HISS gives Rh on Hf's site in HfZrO4 (Pc) (net spin 1 μB at charge -4 and 0 μB at charge -5, in a metastable form at charge -5) (remark: it has rearranged away from the named sites; one charge is never the lowest (negative U); the host also self-traps holes; such values missed their lab check) a vertical emission energy for radiative capture of a hole by the defect in charge state -5 of 4.82 eV.
HISS predicts that a defect pair of substitutional indium and substitutional aluminum in germanium (net spin moment: 0 μB for charge 0, 1 μB for charge -1) (remark: the pair isn't bound at some charges; such values missed their lab check) has an Eem for electron capture at q = 0 (vertical, if radiative) of 0.61 eV, a vertical absorption energy for exciting an electron from the defect at charge -1 to the conduction band of 1.00 eV, a vertical emission energy for radiative capture of a hole by the defect in charge state -1 of 0.06 eV and a Franck-Condon photoionization energy for hole release from charge 0 of 0.45 eV.
DD-r²SCAN gives nitrogen on the oxygen site in hafnium oxide (Pca2_1, No. 29) (O site with 3 Hf ligands, mean bond length 2.10 Å, net spin moment 0 μB when the charge is +3 and 1 μB when it is +2) (remark: it has rearranged away from the named sites; a lower electronic state was found; such values missed their lab check) an Eem for electron capture at q = +3 (vertical, if radiative) of 0.97 eV and a Franck-Condon photoionization energy for hole release from charge +3 of 5.91 eV.
DFT (r2SCAN) gives a defect pair of a nitrogen interstitial defect and nitrogen on the carbon site in 4H-silicon carbide (k configuration on the C sublattice, M(q = +2) = 0 μ_B, M(q = +1) = 1 μ_B) (remark: the pair isn't bound at some charges; such energies were too low in their lab check) an Eem for electron capture at q = +2 (vertical, if radiative) of 2.09 eV and a Franck-Condon photoionization energy for hole release from charge +2 of 0.52 eV.
hybrid DFT (HSE06) gives technetium on the titanium site in tetragonal strontium titanate (net spin moment: 2 μB for charge +1, 3 μB for charge 0) (remark: depends on the cell's size; may include a distortion of the host itself; such energies were too low in their lab check) an Eem for electron capture at q = +1 (vertical, if radiative) of 0.75 eV, a vertical absorption energy for exciting an electron from the defect at charge 0 to the conduction band of 2.65 eV, a vertical emission energy for radiative capture of a hole by the defect in charge state 0 of 0.70 eV and a Franck-Condon photoionization energy for hole release from charge +1 of 2.60 eV.
HISS gives a defect pair of carbon on the nitrogen site and boron on the silicon site in beta-silicon nitride (N site with 3 Si ligands, mean bond length 1.73 Å, net spin moment 0 μB when the charge is +2 and 1 μB when it is +1) (remark: such values missed their lab check) an Eem for electron capture at q = +2 (vertical, if radiative) of 3.85 eV and a Franck-Condon photoionization energy for hole release from charge +2 of 2.78 eV.
hybrid DFT (HSE06) gives Mg on Cu's site in Cu2O (Pn-3m) (net spin 0 μB at charge +1 and 1 μB at charge 0) (remark: it has rearranged away from the named sites; such energies were too low in their lab check) an Eem for electron capture at q = +1 (vertical, if radiative) of 0.38 eV, a vertical absorption energy for exciting an electron from the defect at charge 0 to the conduction band of 0.68 eV, a vertical emission energy for radiative capture of a hole by the defect in charge state 0 of 1.35 eV and a Franck-Condon photoionization energy for hole release from charge +1 of 1.65 eV.
DFT (r2SCAN) gives interstitial O in monoclinic ZrO2 (P21/c) (net spin 1 μB at charge +1 and 0 μB at charge 0) (remark: one charge is never the lowest (negative U); such energies were too low in their lab check) an Eem for electron capture at q = +1 (vertical, if radiative) of 2.23 eV.
DD-r²SCAN gives Ca on Ga's site next to a vacancy of Ga in β-Ga2O3 (C2/m) (on the Ga site with 4 O neighbours at a mean 1.84 Å and the Ga site with 4 O neighbours at a mean 1.84 Å, net spin 4 μB at charge +2 and 3 μB at charge +1, in a metastable form at charge +1) (remark: it has rearranged away from the named sites; one charge is never the lowest (negative U); the same atoms are lower as another defect; the spin is unsure; such values missed their lab check) an Eem for electron capture at q = +2 (vertical, if radiative) of 2.52 eV and a vertical absorption energy for exciting an electron from the defect at charge +1 to the conduction band of 5.33 eV.
HISS gives a defect pair of an indium vacancy and fluorine on the oxygen site in bixbyite indium oxide (In site with 6 O ligands, mean bond length 2.19 Å, net spin moment 1 μB when the charge is -1 and 0 μB when it is -2) (remark: one charge is never the lowest (negative U); the host also self-traps holes; such values missed their lab check) a vertical emission energy for radiative capture of a hole by the defect in charge state -2 of 0.90 eV and a Franck-Condon photoionization energy for hole release from charge -1 of 3.53 eV.
hybrid DFT (HSE06) gives cobalt on the yttrium site in cubic yttrium oxide (Y site with 6 O ligands, mean bond length 2.28 Å, net spin moment 4 μB when the charge is 0 and 3 μB when it is -1) (remark: such energies were too low in their lab check) an Eem for electron capture at q = 0 (vertical, if radiative) of 2.38 eV and a vertical absorption energy for exciting an electron from the defect at charge -1 to the conduction band of 4.72 eV.
hybrid DFT (HSE06) predicts that a carbon interstitial defect in silicon (net spin moment: 1 μB for charge +1, 0 μB for charge 0) (remark: such energies were too low in their lab check) has an Eem for electron capture at q = +1 (vertical, if radiative) of 0.71 eV, a vertical absorption energy for exciting an electron from the defect at charge 0 to the conduction band of 0.92 eV, a vertical emission energy for radiative capture of a hole by the defect in charge state 0 of 0.22 eV and a Franck-Condon photoionization energy for hole release from charge +1 of 0.43 eV.
DFT (r2SCAN) predicts that platinum on the aluminum site in aluminum nitride (net spin moment: 2 μB for charge +1, 3 μB for charge 0) (remark: such energies were too low in their lab check) has an Eem for electron capture at q = +1 (vertical, if radiative) of 2.94 eV, a vertical absorption energy for exciting an electron from the defect at charge 0 to the conduction band of 4.38 eV, a vertical emission energy for radiative capture of a hole by the defect in charge state 0 of 0.52 eV and a Franck-Condon photoionization energy for hole release from charge +1 of 1.97 eV.
DFT (r2SCAN) gives substitutional zinc in diamond (carbon) (net spin moment: 2 μB for charge 0, 1 μB for charge -1) (remark: the spin is unsure; such energies were too low in their lab check) an Eem for electron capture at q = 0 (vertical, if radiative) of 2.69 eV, a vertical absorption energy for exciting an electron from the defect at charge -1 to the conduction band of 2.93 eV, a vertical emission energy for radiative capture of a hole by the defect in charge state -1 of 1.42 eV and a Franck-Condon photoionization energy for hole release from charge 0 of 1.66 eV.
HISS predicts that nitrogen on the oxygen site in θ-alumina (O site type: 4 × Al at mean 1.93 Å, spin polarization 1 μB at q = 0 and 0 μB at q = -1, metastable minimum used for q = 0) (remark: such values missed their lab check) has an Eem for electron capture at q = 0 (vertical, if radiative) of 3.33 eV, a vertical absorption energy for exciting an electron from the defect at charge -1 to the conduction band of 6.89 eV, a vertical emission energy for radiative capture of a hole by the defect in charge state -1 of 0.95 eV and a Franck-Condon photoionization energy for hole release from charge 0 of 4.51 eV.
DFT (r2SCAN) predicts that a defect pair of zirconium on the silicon site and aluminum on the silicon site in quartz (silica) (P3_221, No. 154) (net spin moment: 1 μB for charge 0, 0 μB for charge -1) (remark: the pair isn't bound at some charges; such energies were too low in their lab check) has an Eem for electron capture at q = 0 (vertical, if radiative) of 4.45 eV and a Franck-Condon photoionization energy for hole release from charge 0 of 2.16 eV.